Calculated properties

Formula, Symmetry, System, Method, Remark, Result, experiment
Mn16SiGe, C2/m, -, PBEsol+DMFT, -, largest lasting moment of a d shell in the paramagnet 0.610 μB; largest instantaneous moment of a d shell 2.119 μB; mass enhancement of the quasiparticles 1.745, -
Ir2CoPt, R3m, "(11-20) surface, 5.4 Å film", GGA-PBEsol, -, net magnetic moment 0.5 μB per atom, -
SrSnO₃, Imma, "molybdenum at the tin position, 1 out of 8", r²SCAN, -, calculated widest gap near the Fermi level 2.332 eV; calculated gap between filled and empty levels 0.521 eV, "undoped SrSnO3 (perovskite, Pnma): optical gap 4.06 eV"
K₂CuIrH₆, P3̄m1, "neutral missing iridium atom, 60-atom supercell", MS-B86bl, -, net spin moment of the cell 1 μB; largest spin moment on one atom 0.188 μB, -
FeGa, R3̄m, "germanium at the gallium position (site 1 of 3), 1 out of 13", GGA-PBEsol, -, lattice constant a 12.23 Å; lattice constant c 7.562 Å; mean distance from the doped site to its 12 nearest neighbours 2.497 Å; change in volume per atom -0.227 %, -
CoTeBr, C2/m, "two-dimensional structure, 3-layer", optPBE-vdW, -, calculated smallest direct gap 0.600 eV, -
HgGa₄As₄S, R3m, "(112̄0) face, film thickness 6.0 Å", HSE, -, electron affinity 4.4 eV, -
AuAg2In, I-4m2, "Sn substituting for In, 1 in 8", GGA-PBEsol, -, substitution energy 0.2 eV, -
CaMnOS, Cmc2₁, "(100) face, film thickness 5.6 Å", HSE, not the ground state, mean distance to the nearest neighbour 2.123 Å; distance between the film's outermost nuclei 4.093 Å; shortest distance between two atoms 1.890 Å, -
NiAs-type IrSn, P6₃/mmc, -, rSCAN, -, density of states within about 0.4 eV of the Fermi level 0.383 states/eV per atom, -
Ba6Mg5Ag, Cmmm, "(010) surface, 9.0 Å film", N12, doubtful: it includes the strain energy of another functional's geometry, surface energy 0.6 J/m², -
Cd₃Zn₂Se₃S₂, Cm, -, PBEsol+D3(BJ), doubtful: it includes the strain energy of another functional's geometry, formation energy -0.6 eV per atom, -
Cs₂NaScH₆, -, "(110)-oriented slab, thickness ≈ 9 Å", optB88-vdW, -, ionization potential 5.2 eV, -
wolframite-type MgMoO₄, -, "(010) face, film thickness 17.1 Å", HSE, -, surface energy 0.4 J/m², -
MgV2Cl6, C2/m, -, DFT-LDA, not the ground state; doubtful, hole mass (harmonic mean over directions) 4.913 m_e, -
Sr₄Mn₃ReSi₄, I4̄2m, -, r2SCAN+rVV10, doubtful: the cell and its end members may not have kept one structure, energy of mixing from SrMnSi and SrReSi in the P4/nmm structure -65.28 meV/atom, -
Sr2AlO4, I4/mmm, -, MACE-MPA-0 (machine-learned potential), -, formation energy -2.8 eV per atom, -
PuOsB4, Cmmm, "(010) surface, 4.7 Å film", optPBE-vdW, not the ground state; doubtful: it includes the strain energy of another functional's geometry, surface energy 2.8 J/m², -
MgPtIn4, I4/mcm, "(100) surface, 3.4 Å film", GGA-PBEsol, -, surface energy 0.8 J/m², -
ScZr₂In₃, Cmmm, "(100) face, film thickness 6.6 Å", HSE12+SOC, -, density of states within about 0.2 eV of the Fermi level 0.679 states/eV per atom, -
Ti₂NbAl₉, I4/mmm, "neutral missing titanium atom, 48-atom supercell", r²SCAN, -, mean outward shift of the defect site's first shell of neighbours -0.007 Å; largest shift of a host atom 0.120 Å, -
Cd₆S₅Te, Cm, "neutral missing sulfur atom (site 3 of 5), 36-atom supercell", HSE, -, calculated widest gap near the Fermi level 1.726 eV; calculated gap between filled and empty levels 1.726 eV, -
SrBi₂O₆, P3̄1m, "(112̄0) face, film thickness 5.6 Å", GGA-PBEsol, -, calculated smallest direct gap 0.857 eV, -
stannite Cu₂ZnGeTe₄, -, "platinum at the copper position, 1 out of 10", r²SCAN, -, substitution energy 0.6 eV, -
TiCu3O4, P2/m, "neutral O vacancy (3-fold site), 32-atom cell", r2SCAN+D3(BJ), -, net spin moment of the cell 4 μB; largest spin moment on one atom 0.639 μB, -
ScNi₅, P6/mmm, "aluminum at the nickel position (6-fold site), x_Al = 10%", WC, -, density of states within about 0.4 eV of the Fermi level 1.042 states/eV per atom; largest spin moment on one atom 0.000 μB, -
pyrite-type GeN2, Pa-3, "Mg substituting for Ge, 25% Mg", AM05, doubtful, net spin moment of the cell 0.355 μB; largest spin moment on one atom 0.034 μB, -
Mo₂N₃, Cm, -, OFR2, -, calculated gap between filled and empty levels 0.000 eV, -
CuHgCo₂S₄, P2/m, -, r²SCAN, -, calculated band gap 0.0 eV, -
corundum-type V₂O₃, R3̄c, "(112̄0) face, film thickness 7.2 Å", r2SCAN+D3(BJ)-ATM, doubtful: it includes the strain energy of another functional's geometry, surface energy 1.8 J/m², -
Mn, Cmcm, -, GGA-PBEsol, -, lattice constant a 2.439 Å; lattice constant b 9.103 Å; lattice constant c 7.470 Å, -
Zn₄HfSnO₈, P2/m, "neutral missing oxygen atom (next to 1 Hf and 2 Zn), 28-atom supercell", r²SCAN, -, calculated widest gap near the Fermi level 1.406 eV; calculated gap between filled and empty levels 1.406 eV, -